Simulation summary

1. Sc12CuIn3 (P4/mmm), Pb substituting for In (site 1 of 2), 1 in 6: DFT-PBEsol (remark: doubtful: the average over energy may be far from the value at the Fermi level itself, and can even change the other way) spin polarisation of the electronic states near the Fermi level 17.89 %
2. Ag3CuLa2 (Pmm2, no. 25): DFT-PBEsol θD from elastic constants 181.8 K
3. CuSiO3 (copper(II) metasilicate) (Pmma, no. 51), P-on-O substitution (PO) (2-fold site), 1 of 18 replaced: rVV10 (remark: not the ground state; doubtful: the moment doesn't fit the electron count, so bands are partly filled on this k-mesh) M_tot per cell 6.171 Bohr magnetons, maximum spin magnetic moment on a single atom 0.659 Bohr magnetons
4. ScVO4 (scandium orthovanadate) (P2/c, no. 13), (010) facet, 15.6-Å-thick slab: MS1 E_vac − E_VBM 7.79 eV
5. Cu2Sb-type manganese aluminum germanide, Hg-on-Al substitution (HgAl), 1 of 8 replaced: DFT-r2SCAN a-axis lattice constant 3.883 Å, length of lattice vector c 6.027 Å, average bond length at the dopant site (9 nearest neighbors) 2.769 Å, change in average atomic volume 2.102 %
6. AgPd12Sn3 (P4/mmm, no. 123), neutral Pd-site vacancy (VPd) (site 5 of 5), 32-atom supercell, elemental reference states: DFT-PBEsol formation enthalpy 1.20 eV
7. Sc3InHf2N6 (Pm), neutral Hf vacancy (site 2 of 2), 24-atom cell, from the pure elements: r²SCAN+D3(BJ) (remark: doubtful: it includes the strain energy of another functional's geometry) formation enthalpy 3.87 eV
8. Bi4SO3Te2 (C222): DFT-PBEsol density of states N(E) averaged over approximately EF ± 0.4 eV 0.145 states/eV per atom
9. cubic tantalum(IV) carbide, neutral C-site vacancy (VC), 32-atom supercell, C-rich conditions: DFT-PBEsol (remark: doubtful) formation enthalpy 0.67 eV
10. Al6As5Sb (C222, no. 21), neutral Al-site vacancy (VAl) (next to 3 As and 1 Sb), 24-atom supercell, elemental reference states: LAK (remark: doubtful: it includes the strain energy of another functional's geometry) formation enthalpy 3.65 eV
11. Ti4Ni2P3 (Amm2): DFT-PBEsol K0 194 GPa
12. HfNiRh4Zn2 (P4/mmm, no. 123), neutral Zn-site vacancy (VZn) (site 2 of 2), 32-atom supercell, elemental reference states: DFT-PBEsol formation enthalpy 3.18 eV